First-principles data

Mg2CrF6 [P4_2/mnm, No. 136] by r²SCAN + spin-orbit coupling => magnetocrystalline anisotropy coefficient 0.19 MJ/m³, magneto-crystalline anisotropy energy E_MCA 0.12 meV per magnetic atom, μ₀H_a 1.0 T, hardness parameter κ 1.07, theoretical maximum energy product 41 kJ/m³, total spin magnetisation (μ₀M_spin) 0.45 T